DFT results

optB88-vdW//rev-vdW-DF2 gives TiBr4 adsorbed on Al-terminated γ-TiAl(110) precovered with 6.6 C2H5 per nm² (surface cell area 1.37 nm²) (remark: the same calculation in rev-vdW-DF2 missed its lab check on clean surfaces; the surface itself rearranges; the program warned about an electronic state; may include a further rebuilding of the surface; it binds differently on the clean surface) a ΔΔE_ads vs. clean surface (positive = weaker binding) of 1.63 eV.
r²SCAN ΔSCF on r²SCAN+rVV10 geometries predicts that a C atom (bonded to 3 H and C; C-C 1.53 Å; one of 3 alike) of intact adsorbed Hf(NEtMe)4 on low-cristobalite SiO2(101) with surface fluorine at an areal density of 4.9 nm⁻² (coverage 0.61 × 10¹⁴ cm⁻²) (remark: its lab check passed, but had no case like this) has a BE(C 1s) relative to E_vac of the surface prior to adsorption (single-line experimental calibration) of 290.62 eV.
HSE06 on r²SCAN geometries predicts that a Ga atom (bonded to 4 O; 3.54 Å from the defect) at an O vacancy holding one H (charge -1; as H on metal; the missing O was bonded to 3 Ga; nearest metals Ga at 1.7 Å, Ga at 1.7 Å, Ga at 1.7 Å, Ga at 3.5 Å and Ga at 3.7 Å) in amorphous In-Ga-Zn-O (In:Ga:Zn = 1:4:1) (remark: such values missed their lab check; a learned potential made the glass; metals trap two of the electrons, and in HSE06 such forms are almost never as stable as charge +1) has a nuclear quadrupole coupling constant C_Q of ⁷¹Ga of -21.9 MHz.
r²SCAN ΔSCF on r²SCAN+rVV10 geometries predicts that a surface O atom (bonded to O and 3 Hf; 2.4 Å below the adsorbate-free surface's top heavy atom; one of 2 alike) beside reacted F2 (split into 2 × F (on Hf)) on hydroxylated (-111) facet of m-HfO2 bearing 2.3 terminal and 2.3 bridging OH groups plus 2.3 adsorbed H2O per nm² (coverage 0.76 × 10¹⁴ cm⁻²) (remark: its lab check passed, but had no case like this; other products may be lower; less sure, as electrons probably drifted into a level that the hole pulls down) has a BE(O 1s) relative to E_vac of the surface prior to adsorption (single-line experimental calibration) of 536.94 eV, an EB(O 1s) − EB(substrate O 1s) of 2.20 eV and a core-hole screening contribution to the O 1s BE shift relative to the substrate signal of 0.05 eV.
r2SCAN gives a Zn atom (bonded to 4 O; 3.54 Å from the defect) at an O vacancy (charge 0; the missing O was bonded to 1 In and 2 Zn; nearest metals Zn at 1.7 Å, In at 1.8 Å, Zn at 2.4 Å, In at 3.5 Å and In at 3.5 Å) in amorphous In-Zn-O with In:Zn = 2:1 (remark: not checked against measurements; a learned potential made the glass; includes a lasting rearrangement of the glass; with the core hole its sign may differ) an initial-state contribution to the Zn 1s binding energy shift from the average over Zn atoms in the defect-free film of -0.07 eV and a Zn 1s binding energy shift in the initial-state approximation, relative to the same atom without the defect of 0.18 eV.
PBEsol on HSE06 geometries gives N on As's site next to Si on Ga's site in zinc-blende GaAs in F-43m (charge 0, spin 1/2, about Cs symmetry, nucleus: Ga with 1 N at 2.16 Å and 3 As at 2.50 to 2.51 Å, 3.34 Å from the atom with the most spin, mean of 2 alike) (remark: this charge is never the stable one; probably depends on the cell's size) an integrated spin magnetization in the atom's Voronoi volume of 0.057 electrons.
r²SCAN+rVV10//rev-vdW-DF2 gives AlCpI2 adsorbed on Al/Cu-terminated η2-CuAl(001) (axes b < c < a) (remark: the same calculation in rev-vdW-DF2 missed its lab check on binding energies; an adsorbate's ring lies on the surface, and has nearly left its metal) a Gibbs adsorption energy within the harmonic approximation at 200 °C and 10 Pa of -1.14 eV, a Gibbs adsorption energy within the harmonic approximation at 300 °C and 10 Pa of -0.83 eV and a Gibbs adsorption energy within the harmonic approximation at 400 °C and 10 Pa of -0.52 eV.
B2GP-PLYP-D3(BJ)//ωB97X-D3(BJ) gives the gas-phase dissociative ionization e⁻ + Hf(CF3)(NMe2)3 → Hf(CF3)(NMe2)2⁺ (rearranged) + NMe2 + 2 e⁻ (remark: not checked against measurements) a 0 K thermochemical threshold energy of 8.52 eV.
r2SCAN predicts that an O atom (bonded to 3 In and 1 Zn; 2.61 Å from the defect) at an O vacancy holding one H (charge +1; as H on metal; the missing O was bonded to 3 In and 1 Ga; nearest metals In at 2.3 Å, In at 2.4 Å, Ga at 2.4 Å, In at 2.5 Å and Ga at 2.8 Å) in amorphous In-Ga-Zn oxide (In:Ga:Zn = 2:3:1) (remark: such values missed their lab check; a learned potential made the glass) has a C_Q(¹⁷O) of -3.26 MHz and an asymmetry ηQ of the quadrupole coupling tensor of 0.36.
r²SCAN ΔSCF on r²SCAN+rVV10 geometries predicts that a Cl atom (bonded to Ga; one of 3 alike) of intact adsorbed GaCl3 on H_fcc/Ru(0001) at θ_H = 1 (coverage 0.99 × 10¹⁴ cm⁻²) (remark: its lab check passed, but had no case like this) has a Cl 2p3/2 core-level binding energy relative to EF (calibrated against one experimental peak) of 197.57 eV.
r2SCAN predicts that an O atom (bonded to 2 In and 2 Zn; 3.27 Å from the defect) at an O vacancy holding one H (charge +1; as H on metal; the missing O was bonded to 1 In and 2 Zn; nearest metals Zn at 1.7 Å, Zn at 1.9 Å, In at 2.2 Å, Zn at 3.3 Å and Zn at 3.5 Å) in amorphous In-Zn-O with In:Zn = 1:1 (remark: such values missed their lab check; a learned potential made the glass) has a C_Q(¹⁷O) of -1.68 MHz and an asymmetry ηQ of the quadrupole coupling tensor of 0.82.
r²SCAN+rVV10//rev-vdW-DF2 predicts that Co(acac)2 adsorbed on Si-terminated CoSi2(111) precovered with 5.4 Cl per nm² (1.49 nm² cell, acac: acetylacetonate) (remark: the same calculation in rev-vdW-DF2 missed its lab check on clean surfaces; may be bound too weakly, as this method favours another spin) has an energy of adsorption (negative = exothermic) of -1.85 eV.